First-principles data

6R-tantalum disulfide by rev-vdW-DF2 -> ΔHf -1.12 eV per atom [observed: TaS2 (hexagonal): formation enthalpy -354 kJ/mol, or -1.223 eV/atom (298 K)]
YPtSn in P-62m, hexagonal by DFT-r2SCAN -> ΔHf -1.18 eV per atom
BaPaRhIr in Pmmn, orthorhombic by DFT-r2SCAN -> ΔHf -0.67 eV per atom
Y2Fe2Br in P-6m2, hexagonal by DFT-r2SCAN -> ΔHf -0.54 eV per atom
KYTiO4 in Pnma, orthorhombic by DFT-r2SCAN -> ΔHf -3.23 eV per atom
TaVO2(PO4)2 in P4/n, tetragonal, spin polarisation off by DFT-r2SCAN -> ΔHf -2.59 eV per atom
Mg8Os3SnH18 in Pm-3m, cubic by DFT-r2SCAN -> ΔHf -0.39 eV per atom
RbIn3Br4 in P-1 by r²SCAN+rVV10 -> ΔHf -1.03 eV per atom